Mg4IrCuGe2 (space group P-6m2) / MACE-MPA-0 (machine-learned potential) / energy of formation: -0.3 eV/atom